MoF6 adsorbed on a full inhibitor layer of ethanol (bound by EtOH + OH* → C2H5O* + H2O; 3.4 per nm²), less one molecule per cell, on OH-terminated amorphous SiO2 (4.1 OH nm⁻²) (cell footprint 1.45 nm²) was studied in HSE06-D3(BJ)//r2SCAN+rVV10 (remark: not checked against measurements; one patch of a glass that a learned potential made; the slab has a lower form), where its energy change on adsorption of the intact molecule (negative if bound) equals -0.37 eV. Tricarbonyl(cycloheptatriene)molybdenum adsorbed on bare Ru(0001) (1.01 nm² cell) was studied in rev-vdW-DF2//r2SCAN+rVV10 (remark: this method missed its lab check on desorption; the adsorbed molecule has a nearly broken bond), where its energy change on adsorption of the intact molecule (negative if bound) equals -4.44 eV. Tris(acetylacetonato)ruthenium adsorbed on NH2/NH-terminated amorphous Si3N4 (4.3 NH2/nm², 4.3 NH/nm²) (cell footprint 2.33 nm²) was studied in HSE06-D3(BJ)//r2SCAN+rVV10 (remark: not checked against measurements; one patch of a glass that a learned potential made; the slab has a lower form), where its energy change on adsorption of the intact molecule (negative if bound) equals -1.31 eV. Mo(C6H6)2 adsorbed on a full inhibitor layer of acetic acid (bound by AcOH → C2H3O2* + ½ H2; 5.6 per nm²) on bare TiN(100) (1.78 nm² cell) was studied in r2SCAN+rVV10 (remark: not checked against measurements; a structure isn't fully relaxed), where its energy change on adsorption of the intact molecule (negative if bound) equals -0.59 eV. Bis(cyclopentadienyl)dihydridomolybdenum adsorbed on a full inhibitor layer of bis(dimethylamino)dimethylsilane (bound by SiMe2(NMe2)2 + H* → SiC4H12N* + C2H7N; 1.8 per nm²) on OH-terminated amorphous Al2O3 (7.2 OH nm⁻²) (cell footprint 1.11 nm²) was studied in ωB97M-V//r2SCAN+rVV10 (remark: not checked against measurements; one patch of a glass that a learned potential made; the slab has a lower form), where its energy change on adsorption of the intact molecule (negative if bound) equals -0.69 eV. Within HSE06-D3(BJ)//r2SCAN+rVV10, bis(ethylcyclopentadienyl)ruthenium adsorbed on a full inhibitor layer of butanethiol (bound by BuSH + OH* → C4H9S* + H2O; 5.2 per nm²) on OH-terminated amorphous InGaZnO4 (6.9 OH nm⁻²) (cell footprint 1.16 nm²) (remark: not checked against measurements; one patch of a glass that a learned potential made; the slab has a lower form) is found to have an energy change on adsorption of the intact molecule (negative if bound) of -0.71 eV. Within optB88-vdW//r2SCAN+rVV10, tricarbonyl(2,3-dimethylbutadiene)ruthenium adsorbed on a full inhibitor layer of aniline (bound by aniline → C6H6N* + ½ H2; 5.4 per nm²) on bare Cu(111) (1.48 nm² cell) (remark: not checked against measurements) is found to have an energy change on adsorption of the intact molecule (negative if bound) of -0.63 eV. Within r2SCAN+rVV10, aniline adsorbed on (0001) surface of wurtzite CoO bearing 5.7 bridging OH groups per square nanometre, representing cobalt native oxide (cell footprint 1.40 nm²) (remark: not checked against measurements; includes a rearrangement of the surface) is found to have an energy change on adsorption of the intact molecule (negative if bound) of -1.47 eV. MoCl5 adsorbed on a full inhibitor layer of acetic acid (bound by AcOH + OH* → C2H3O2* + H2O; 5.6 per nm²), less one molecule per cell, on Cu2O(100) with 5.6 bridging OH/nm² (model of native copper oxide) (cell footprint 1.43 nm²) was studied in rev-vdW-DF2//r2SCAN+rVV10 (remark: not checked against measurements), where its energy change on adsorption of the intact molecule (negative if bound) equals -0.75 eV. Mo(C6H6)2 adsorbed on OH-terminated amorphous Ta2O5 (4.7 OH nm⁻²) (cell footprint 1.27 nm²) was studied in HSE06-D3(BJ)//r2SCAN+rVV10 (remark: not checked against measurements; a structure isn't fully relaxed; one patch of a glass that a learned potential made; the slab has a lower form), where its energy change on adsorption of the intact molecule (negative if bound) equals -1.37 eV. (dimethylamino)dimethyl(octyl)silane adsorbed on bare Mo(110) (1.54 nm² cell) was studied in RPBE//r2SCAN+rVV10 (remark: not checked against measurements; crowded by its periodic images), where its energy change on adsorption of the intact molecule (negative if bound) equals 0.94 eV. Within r2SCAN+rVV10, tetrakis(dimethylamido)hafnium adsorbed on a full inhibitor layer of 3-hexyne (bound by hexyne → C6H9* + ½ H2; 3.4 per nm²) on bare W(110) slab (cell footprint 1.48 nm²) (remark: not checked against measurements) is found to have an energy change on adsorption of the intact molecule (negative if bound) of -0.74 eV. MoCl5 adsorbed on a full inhibitor layer of acetylacetone (enol) (bound by Hacac → C5H7O2* + ½ H2; 2.4 per nm²), less one molecule per cell, on bare Pt(111) slab (cell footprint 1.67 nm²) was studied in rev-vdW-DF2//r2SCAN+rVV10 (remark: not checked against measurements; its electronic state is in doubt), where its energy change on adsorption of the intact molecule (negative if bound) equals -2.33 eV. H2 adsorbed on bare CoSi2(111), ending in a Si-Co-Si trilayer (1.10 nm² cell) was studied in optB88-vdW//r2SCAN+rVV10 (remark: not checked against measurements), where its energy change on adsorption of the intact molecule (negative if bound) equals -0.08 eV. H2O adsorbed on a full inhibitor layer of aniline (bound by aniline + OH* → C6H6N* + H2O; 4.2 per nm²) on OH-terminated amorphous HfO2 (6.7 OH nm⁻²) (cell footprint 1.19 nm²) was studied in HSE06-D3(BJ)//r2SCAN+rVV10 (remark: r2SCAN+rVV10 missed its lab check on layers' densities and losses; one patch of a glass that a learned potential made), where its energy change on adsorption of the intact molecule (negative if bound) equals -0.92 eV. Within r2SCAN+rVV10, H2 adsorbed on a full inhibitor layer of trimethoxy(propyl)silane (bound by Si(nPr)(OMe)3 + H* → SiC5H13O2* + CH4O; 2.0 per nm²) on OH-terminated amorphous TiO2 (4.1 OH nm⁻²) (cell footprint 1.46 nm²) (remark: this method missed its lab check on layers' densities and losses; one patch of a glass that a learned potential made) is found to have an energy change on adsorption of the intact molecule (negative if bound) of -0.11 eV. Within r2SCAN+rVV10, HfCl4 adsorbed on a full inhibitor layer of butylphosphonic acid (bound by BuPO3H2 → PC4H10O3* + H*; 3.8 per nm²), less one molecule per cell, on bare (001) face of TiSi2 in the C54 structure (Strukturbericht notation) (cell footprint 1.57 nm²) (remark: not checked against measurements; includes a rearrangement of the surface; the slab has a lower form) is found to have an energy change on adsorption of the intact molecule (negative if bound) of -1.94 eV. Within rev-vdW-DF2//r2SCAN+rVV10, MoO2Cl2 adsorbed on a full inhibitor layer of bis(dimethylamino)dimethylsilane (bound by SiMe2(NMe2)2 + 2 H* → SiC4H13N* + C2H7N; 2.0 per nm²), less one molecule per cell, on amorphous WO3 with 4.1 OH per nm² (a model of tungsten's native oxide) (1.46 nm² cell) (remark: not checked against measurements; one patch of a glass that a learned potential made) is found to have an energy change on adsorption of the intact molecule (negative if bound) of -1.14 eV. Tricarbonyl(1,3-cyclohexadiene)ruthenium adsorbed on H-capped silicon (100)-(2×1) surface, one H on each atom of the dimers (cell footprint 1.18 nm²) was studied in ωB97M-V//r2SCAN+rVV10 (remark: not checked against measurements), where its energy change on adsorption of the intact molecule (negative if bound) equals -0.58 eV. HfCl4 adsorbed on a full inhibitor layer of acetic acid (bound by AcOH + OH* → C2H3O2* + H2O; 4.1 per nm²) on OH-terminated a-MoO3 (4.1 OH/nm²) as a model for molybdenum native oxide (cell footprint 1.46 nm²) was studied in ωB97M-V//r2SCAN+rVV10 (remark: not checked against measurements; a structure isn't fully relaxed; includes a rearrangement of the surface; one patch of a glass that a learned potential made; the reference layer relaxed to a lower form), where its energy change on adsorption of the intact molecule (negative if bound) equals -1.30 eV.